First-principles data

formula; case; functional; remark; result
HF-induced splitting of Si(NH2)3-N(CH3)SiH3 (SiCN model cluster) at its Si–N bond with H3O⁺ as co-reactant under aqueous conditions; microsolvated by 3 additional H2O, c(preassociated etchant) = 1 mol/L, competing associative path, not the lowest path found; PBE0-D3(BJ)/SMD//B3LYP-D4; "this method missed its lab check; ωB97M-V's Si-N barriers are far below those from measured etch rates"; ΔG‡ at 25 °C (maximum rise in G from the reactants or any prior minimum) 43.1 kJ/mol
water-induced Si–O bond scission in aqueous SiF3-OSi(OH)2F (a molecular model of SiO2); 3 additional explicit water molecules, pure water, associative mechanism; ωB97M-V/SMD//B3LYP-D4; this method missed its lab check; "ΔG‡ at 25 °C (maximum rise in G from the reactants or any prior minimum) 22.7 kJ/mol; common logarithm of the transition-state theory (TST) rate per bond per second in pure water at 25 °C 8.8"
wet-etch step in which aqueous HF2⁻ breaks the Ge-Si bond of the SiGe cluster model Ge(SiH3)(OH)2-SiH3; 1 further explicit water, etchant at 1 mol/L, associative path; ωB97M-V/SMD//B3LYP-D4; "this method missed its lab check; rough, as its top isn't a saddle; with so few waters the separated reactants lie too high, so the etchant seems too reactive; ωB97M-V's barriers for Ge and SiGe are far above those from measured etch rates"; "ΔG‡ at 25 °C (maximum rise in G from the reactants or any prior minimum) 129.8 kJ/mol; log10 of the reaction rate per bond in 1/s from the Eyring equation at 25 °C with 1 M etchant -9.9; base-10 logarithm of the second-order rate constant per bond in L/(mol·s) from the Eyring equation at 25 °C and infinite dilution -9.9"
In(OH)2(H2O)–AsH2 + H2O (aqueous In–As cleavage assisted by NH3, InAs cluster model); 3 further explicit waters, etchant at 1 mol/L, an alternative to the lowest path found, hydrolysis; r²SCAN-D4/SMD//B3LYP-D4; "this method missed its lab check; the metal has fewer neighbors than in many solids, so may react far more easily than its film; the metal may hold too few waters; ωB97M-V's barriers on metals are below measured ones"; ΔG‡ at 25 °C (maximum rise in G from the reactants or any prior minimum) 105.0 kJ/mol
aqueous cleavage of the Si-N bond of Si(OH)2-NH in the ring Si(OH)2NH(SiH2NH) (a cluster model of silicon nitride) by water; 3 additional explicit water molecules, pure water, associative mechanism; ωB97M-V/SMD//B3LYP-D4; "this method missed its lab check; ωB97M-V's Si-N barriers are far below those from measured etch rates"; "ΔG‡ at 25 °C (maximum rise in G from the reactants or any prior minimum) 42.9 kJ/mol; common logarithm of the transition-state theory (TST) rate per bond per second in pure water at 25 °C 5.3"
Si(GeH3)(SiH3)(OH)-H + OH⁻ (aqueous Si-H cleavage, SiGe cluster model); 1 M etchant, 3 more waters treated explicitly, associative channel; ωB97M-V/C-PCM//B3LYP-D4; this method missed its lab check; "ΔG‡ at 25 °C (maximum rise in G from the reactants or any prior minimum) 47.7 kJ/mol; log10 of the reaction rate per bond in 1/s from the Eyring equation at 25 °C with 1 M etchant 4.4"
breaking of the Ge-Si bond in a cluster model of SiGe, GeF3-SiH3, on reaction with HF in the aqueous phase; plus 3 explicit H2O, etchant conc. 1 M, proceeding associatively on a path other than the lowest found; r²SCAN-D4/SMD//B3LYP-D4; "this method missed its lab check; ωB97M-V's barriers for Ge and SiGe are far above those from measured etch rates"; ΔG‡ at 25 °C (maximum rise in G from the reactants or any prior minimum) 153.1 kJ/mol
Si–O bond cleavage in the silicon oxynitride cluster model Si(NHSiH3)2(OH)-OSiH3 by HF in aqueous solution; 1 M etchant, 3 more waters treated explicitly, associative channel; PBE0-D3(BJ)/SMD//B3LYP-D4; this method missed its lab check; "ΔG‡ at 25 °C (maximum rise in G from the reactants or any prior minimum) 55.4 kJ/mol; log10 of the reaction rate per bond in 1/s from the Eyring equation at 25 °C with 1 M etchant 3.1"
reaction in water in which H2O2, acting with HF, oxidizes the Ge–Si bond of GeH2(SiH3)-SiH3 (a molecular model of SiGe); 3 extra waters included explicitly, relative to the preassociated etchant at 1 M, single-step oxidation path; LC-ωPBE-D3(BJ)/SMD//B3LYP-D4; "this method missed its lab check; ωB97M-V's barriers for Ge and SiGe are far above those from measured etch rates"; "ΔG‡ at 25 °C (maximum rise in G from the reactants or any prior minimum) 134.4 kJ/mol; common logarithm of the transition-state theory (TST) rate per bond per second with 1 molar pre-associated etchant at 25 °C -10.8"
aqueous oxidation of the Si-Si bond of SiF-Si at a corner of a ten-atom cage cut from silicon and capped with H, as on a (111) face (a cluster model of silicon) by HO2⁻; 3 addl. explicit H2O, 1 M etchant, alt. path (not lowest found), stepwise oxidation; ωB97M-V/SMD//B3LYP-D4; this method missed its lab check; ΔG‡ at 25 °C (maximum rise in G from the reactants or any prior minimum) 74.6 kJ/mol
aqueous-phase oxidation of InCl2(H2O)-AsH2 (a model cluster for InAs) with H2O2 at the In-As bond; 3 extra explicit H2O, [etchant] = 1 M, multistep oxidation pathway; r²SCAN-D4/SMD//B3LYP-D4; "this method missed its lab check; B3LYP-D4 and ωB97M-V disagree, so the saddle may be misplaced; the metal has fewer neighbors than in many solids, so may react far more easily than its film; the metal may hold too few waters; ωB97M-V's barriers on metals are below measured ones"; "ΔG‡ at 25 °C (maximum rise in G from the reactants or any prior minimum) 55.2 kJ/mol; log10 of the reaction rate per bond in 1/s from the Eyring equation at 25 °C with 1 M etchant 3.1"
aqueous-phase Si–N bond breaking by HF in silicon nitride modeled by the Si(NH2)2F-NHSiH3 cluster; 1 further explicit water, etchant at 1 mol/L, an alternative to the lowest path found, associative path; ωB97M-V/SMD//B3LYP-D4; "this method missed its lab check; ωB97M-V's Si-N barriers are far below those from measured etch rates"; ΔG‡ at 25 °C (maximum rise in G from the reactants or any prior minimum) 98.2 kJ/mol
aqueous cleavage of the Si-O bond of Si(OH)3-OGe(OH)3 (a cluster model of SiGe's oxide) by water (helped by H3PO4); 1 M etchant, 3 more waters treated explicitly, associative channel; ωB97M-V/C-PCM//B3LYP-D4; this method missed its lab check; "ΔG‡ at 25 °C (maximum rise in G from the reactants or any prior minimum) 85.0 kJ/mol; log10 of the reaction rate per bond in 1/s from the Eyring equation at 25 °C with 1 M etchant -2.1"
aqueous-phase Si–C scission by HF2⁻ in the Si(OH)3-CH2SiH3 cluster model of SiC or SiCO; 1 M etchant, 3 more waters treated explicitly, associative channel; PBE0-D3(BJ)/SMD//B3LYP-D4; this method missed its lab check; "ΔG‡ at 25 °C (maximum rise in G from the reactants or any prior minimum) 139.9 kJ/mol; log10 of the reaction rate per bond in 1/s from the Eyring equation at 25 °C with 1 M etchant -11.7"
HF2⁻-mediated Si–O bond scission in aqueous Si(OH)3-OAl(OH)2(H2O) (a molecular model of aluminum silicate); 1 M etchant, 3 more waters treated explicitly, associative channel; ωB97M-V/SMD//B3LYP-D4; "this method missed its lab check; the metal has fewer neighbors than in many solids, so may react far more easily than its film; the metal may hold too few waters; forms with a further bridge, which can be much lower, were left out"; "ΔG‡ at 25 °C (maximum rise in G from the reactants or any prior minimum) 52.7 kJ/mol; log10 of the reaction rate per bond in 1/s from the Eyring equation at 25 °C with 1 M etchant 3.6"
Ge–O bond scission by HCl in water for Ge(GeH3)3–OH (a cluster model of Ge); 3 more waters included explicitly, 1 mol dm⁻³ etchant with its components already associated, proceeds directly with no adduct; ωB97M-V/SMD//B3LYP-D4; this method missed its lab check; "ΔG‡ at 25 °C (maximum rise in G from the reactants or any prior on- or off-path minimum) 36.3 kJ/mol; common logarithm of the transition-state theory (TST) rate per bond per second with 1 molar pre-associated etchant at 25 °C 6.4"
Ge(GeH3)2(SiH3)-H + HF2⁻ (aqueous Ge-H cleavage, SiGe cluster model); 3 additional explicit water molecules, 1 M etchant, direct pathway without adduct formation; ωB97M-V/C-PCM//B3LYP-D4; "this method missed its lab check; ωB97M-V's barriers for Ge and SiGe are far above those from measured etch rates"; "ΔG‡ at 25 °C (maximum rise in G from the reactants or any prior minimum) 141.5 kJ/mol; log10 of the reaction rate per bond in 1/s from the Eyring equation at 25 °C with 1 M etchant -12.0"
cleavage of the Hf-O bond in Hf(OH)3-OSi(OH)3 (a model cluster for Hf silicate) by aqueous H3PO4; 3 additional explicit water molecules, 1 M etchant, alternative to the lowest pathway found, incoming group binds to the metal first; ωB97M-V/SMD//B3LYP-D4; "this method missed its lab check; the metal has fewer neighbors than in many solids, so may react far more easily than its film; the metal may hold too few waters; ωB97M-V's barriers on metals are below measured ones; forms with a further bridge, which can be much lower, were left out"; ΔG‡ at 25 °C (maximum rise in G from the reactants or any prior minimum) 59.0 kJ/mol
aqueous cleavage of the Si-Si bond of SiH3-SiH3 (a cluster model of silicon) by water; adduct-free direct route in pure H₂O, 3 explicit waters in addition to the reactants; DLPNO-CCSD(T)/CBS//B3LYP-D4 plus ωB97M-V/SMD solvation; this method missed its lab check; "ΔG‡ at 25 °C (maximum rise in G from the reactants or any prior minimum) 149.2 kJ/mol; common logarithm of the transition-state theory (TST) rate per bond per second in pure water at 25 °C -13.3"
reaction of SiH3-NHSiH3 (H-rich nitride or polysilazane model cluster) with liquid water to break the Si–N bond; pure water, 3 explicit water molecules added, associative alternative to the lowest pathway identified; DLPNO-CCSD(T)/CBS//B3LYP-D4 plus ωB97M-V/SMD solvation; "this method missed its lab check; ωB97M-V's Si-N barriers are far below those from measured etch rates"; ΔG‡ at 25 °C (maximum rise in G from the reactants or any prior minimum) 116.5 kJ/mol
Si-N bond breaking by H2O (aqueous, Si3N4 cluster model Si(NHSiH3)2F-NHSiH3); 3 additional explicit water molecules, pure water, associative mechanism; DLPNO-CCSD(T)/CBS//B3LYP-D4 plus ωB97M-V/SMD solvation; "this method missed its lab check; ωB97M-V's Si-N barriers are far below those from measured etch rates"; "ΔG‡ at 25 °C (maximum rise in G from the reactants or any prior minimum) 80.6 kJ/mol; common logarithm of the transition-state theory (TST) rate per bond per second in pure water at 25 °C -1.3"
cleavage of the Si–O bond in Si(CH3)3-OSiH3, a molecular model of low-k organosilicate glass, by aqueous NH3; 1 M etchant, 3 more waters treated explicitly, associative channel; ωB97M-V/C-PCM//B3LYP-D4; this method missed its lab check; "ΔG‡ at 25 °C (maximum rise in G from the reactants or any prior minimum) 124.2 kJ/mol; log10 of the reaction rate per bond in 1/s from the Eyring equation at 25 °C with 1 M etchant -9.0"
the aqueous cleavage of the B-O bond of B(OH)2-OPO(OH)2 (a cluster model of borophosphosilicate glass) by F⁻; 3 further explicit waters, etchant at 1 mol/L, associative path; PBE0-D3(BJ)/SMD//B3LYP-D4; this method missed its lab check; "ΔG‡ at 25 °C (maximum rise in G from the reactants or any prior minimum) 35.0 kJ/mol; log10 of the reaction rate per bond in 1/s from the Eyring equation at 25 °C with 1 M etchant 6.7"
Si–Si hydrolysis of Si(SiH3)(OH)2-SiH3 (silicon cluster model, aqueous, H3PO4-assisted); plus 3 explicit H2O, etchant conc. 1 M, proceeding associatively on a path other than the lowest found; LC-ωPBE-D3(BJ)/SMD//B3LYP-D4; this method missed its lab check; ΔG‡ at 25 °C (maximum rise in G from the reactants or any prior minimum) 107.1 kJ/mol